Simulation summary

Compound & Space group & Case & Theory & Result \\
\hline
Y₂O₂S & P6₃/mmc & - & r2SCAN meta-GGA & lowest optical phonon at the zone centre (negative if imaginary) 73.36 cm⁻¹; mean lattice thermal conductivity at 300 K 14.98 W/(m K); lattice thermal conductivity across the c axis at 300 K 16.82 W/(m K); lattice thermal conductivity along the c axis at 300 K 11.29 W/(m K); mean lattice thermal conductivity at 300 K with a single isotope of each element 15.05 W/(m K) \\
clausthalite (PbSe) & - & uniaxially strained by -3.6% along [111] & DFT-LDA & lowest optical phonon at the zone centre (negative if imaginary) 55.97 cm⁻¹ \\
CsKAg₂O₄ & C2 & -1% isotropic strain within the (001) plane & r²SCAN+D3(BJ) & lowest optical phonon at the zone centre (negative if imaginary) 56.56 cm⁻¹; mean electronic relative permittivity 3.798; long-wavelength refractive index (mean over directions) 1.949 \\
Ga5P4As & Imm2 & - & PET-OMat-S+D3(BJ) (machine-learned potential) & lowest optical phonon at the zone centre (negative if imaginary) 70.27 cm⁻¹; mean lattice thermal conductivity at 300 K 41.28 W/(m K); mean lattice thermal conductivity at 300 K with a single isotope of each element 42.87 W/(m K) \\